Calculated properties

MACE-MPA-0 (machine-learned potential) gives Mg2HgZn3O6 in P3m1, No. 156 (remark: without LO-TO splitting) a maximum zone-center phonon frequency (no LO-TO splitting) of 552 cm^-1. SevenNet-l3i5 (machine-learned potential) gives WTi2VC4 in Pmm2 (remark: without LO-TO splitting) a maximum zone-center phonon frequency (no LO-TO splitting) of 654 cm^-1. CHGNet 0.3.0 (machine-learned potential) gives RuNi in R-3m, No. 166 (remark: without LO-TO splitting) a maximum zone-center phonon frequency (no LO-TO splitting) of 202 cm^-1. PET-OMAD-S (machine-learned potential) predicts that ZnHgS2 in Pmn21 (remark: without LO-TO splitting) has a maximum zone-center phonon frequency (no LO-TO splitting) of 325 cm^-1. DFT-HSE06 gives Zr2CTe in P63/mmc (remark: without LO-TO splitting) a maximum zone-center phonon frequency (no LO-TO splitting) of 526 cm^-1. DFT-PBEsol gives Sc2ZnAl in Pmma, No. 51 (remark: without LO-TO splitting) a maximum zone-center phonon frequency (no LO-TO splitting) of 344 cm^-1. PET-OMAD-S (machine-learned potential) predicts that TaW3Mo3Al in R3, No. 146 (remark: without LO-TO splitting) has a maximum zone-center phonon frequency (no LO-TO splitting) of 325 cm^-1. PET-OMAD-S (machine-learned potential) gives In3PAsSb in C2221, No. 20 (remark: without LO-TO splitting) a maximum zone-center phonon frequency (no LO-TO splitting) of 309 cm^-1. DFT-r2SCAN gives ordered La3As1.5P0.5 in Cm, No. 8 (+1.5% uniaxial strain along [100]) (remark: without LO-TO splitting) a maximum zone-center phonon frequency (no LO-TO splitting) of 246 cm^-1. EAM (force field) gives Mo8Pd in I4/mmm, No. 139 (remark: without LO-TO splitting) a maximum zone-center phonon frequency (no LO-TO splitting) of 253 cm^-1. DFT-r2SCAN predicts that MgGeN2 in R3m (remark: without LO-TO splitting) has a maximum zone-center phonon frequency (no LO-TO splitting) of 837 cm^-1. DFT-PBEsol gives In6PSb5 in Pmm2 (remark: without LO-TO splitting) a maximum zone-center phonon frequency (no LO-TO splitting) of 293 cm^-1. PET-OMat-S (machine-learned potential) gives Ba2CoGa in R3m (remark: without LO-TO splitting) a maximum zone-center phonon frequency (no LO-TO splitting) of 178 cm^-1. DFT-HSE06 predicts that Mg2CdHg4S7 in R3m, No. 160 (+1% biaxial strain in the (0001) plane) (remark: without LO-TO splitting) has a maximum zone-center phonon frequency (no LO-TO splitting) of 379 cm^-1. DFT-r2SCAN predicts that AgNi5 in Pmmm, No. 47 (remark: without LO-TO splitting) has a maximum zone-center phonon frequency (no LO-TO splitting) of 276 cm^-1. DFT-HSE06 predicts that CaReF6 in R-3m (on the lattice of SrReF6) (remark: without LO-TO splitting) has a maximum zone-center phonon frequency (no LO-TO splitting) of 607 cm^-1. SevenNet-l3i5+D3(BJ) (machine-learned potential) predicts that ordered Ba0.5Ca0.5F in R-3m, No. 166 (remark: without LO-TO splitting) has a maximum zone-center phonon frequency (no LO-TO splitting) of 318 cm^-1. DFT-r2SCAN predicts that Ge3Sn6C in R3m, No. 160 (at 3 GPa) (remark: without LO-TO splitting) has a maximum zone-center phonon frequency (no LO-TO splitting) of 551 cm^-1. rVV10 gives AgCdI3 in C2/m (remark: without LO-TO splitting) a maximum zone-center phonon frequency (no LO-TO splitting) of 142 cm^-1. DFT-PBEsol gives cristobalite-type BAsO4 in I-4 (-2.4% biaxial strain in the (110) plane) (remark: without LO-TO splitting) a maximum zone-center phonon frequency (no LO-TO splitting) of 942 cm^-1. SevenNet-l3i5 (machine-learned potential) predicts that CrNi2 in Immm, No. 71 (on the lattice of MoNi2) (remark: without LO-TO splitting) has a maximum zone-center phonon frequency (no LO-TO splitting) of 226 cm^-1. MACE-MPA-0 (machine-learned potential) gives Hf2CrMn3 in R-3m (+1.5% uniaxial strain along [1-100], other dimensions held) (remark: without LO-TO splitting) a maximum zone-center phonon frequency (no LO-TO splitting) of 332 cm^-1. DFT-r2SCAN predicts that LuGaO3 in R32 (remark: without LO-TO splitting) has a maximum zone-center phonon frequency (no LO-TO splitting) of 645 cm^-1. MACE-MPA-0 (machine-learned potential) gives Mn2Hg2SeTe3 in P3m1, No. 156 (remark: not the ground state; without LO-TO splitting) a maximum zone-center phonon frequency (no LO-TO splitting) of 172 cm^-1. DFT-HSE06 gives VIrNi in P63/mmc, No. 194 (remark: without LO-TO splitting) a maximum zone-center phonon frequency (no LO-TO splitting) of 276 cm^-1. PET-MAD-S 1.6 (machine-learned potential) gives L12 VRh3 (-1.2% uniaxial strain along [001]) (remark: without LO-TO splitting) a maximum zone-center phonon frequency (no LO-TO splitting) of 241 cm^-1. r2SCAN+D3(BJ) predicts that RbAgH2Br4 in I222 (remark: without LO-TO splitting) has a maximum zone-center phonon frequency (no LO-TO splitting) of 841 cm^-1. DFT-PBEsol gives Hg6SSeTe4 in P3m1, No. 156 (remark: without LO-TO splitting) a maximum zone-center phonon frequency (no LO-TO splitting) of 240 cm^-1. rVV10 gives Zn6Te5S in Cm, No. 8 (+1% biaxial strain in the (001) plane) (remark: without LO-TO splitting) a maximum zone-center phonon frequency (no LO-TO splitting) of 247 cm^-1. DFT-r2SCAN predicts that YAgO2 in P63/mmc, No. 194 (remark: without LO-TO splitting) has a maximum zone-center phonon frequency (no LO-TO splitting) of 650 cm^-1. DFT-PBEsol gives AgGa2Al5 in Fmmm, No. 69 (remark: without LO-TO splitting) a maximum zone-center phonon frequency (no LO-TO splitting) of 318 cm^-1. rVV10 predicts that InGaSeTe in P3m1, No. 156 (remark: without LO-TO splitting) has a maximum zone-center phonon frequency (no LO-TO splitting) of 237 cm^-1.